Calculated properties

compound & space group & system & method & mean-field Curie temperature by the fit to orders in HSE06 [K] & Curie-Weiss temperature by the fit to orders in HSE06 [K] & magnon bandwidth by the fit to orders in HSE06 [meV] & spin-wave stiffness by the fit to orders in HSE06 [meV Å²] \\
\hline
OsCrNi$_2$O$_6$ & R-3, No. 148 & transition: Curie & HSE06 fit to orders & 441 & -448 & 126 & 336 \\